Simulation summary

Task: estimate the DFT (PBE) result for an atomically thin sheet of BiSbTe2Se.
Answer: mean distance to the nearest neighbour 2.980 Å, height between the outermost atoms 7.398 Å, lattice constant a 4.287 Å, lattice constant b 7.444 Å, mean distance from Bi to its 6 nearest neighbours 3.122 Å and mean distance from Sb to its 6 nearest neighbours 3.064 Å

Task: estimate the DFT (PBEsol) result for a neutral C monovacancy in PtCs2C2 (#164) (30-atom cell, from the pure elements).
Answer: defect formation energy 4.05 eV

Q: What does hybrid DFT (HSE06) give for a substitutional P impurity at the S site (site 2 of 3) in Cd8S7Se (#65) (7.14% P)?
A: The calculated widest gap near the Fermi level is 0.543 eV and the calculated gap between filled and empty levels is 0.000 eV.

Task: estimate the DFT (PBE) result for a (110)-oriented ZnMn surface (#221) (10.4 Å film) (remark: doubtful: it includes the strain energy of another functional's geometry).
Answer: surface energy 1.53 J/m²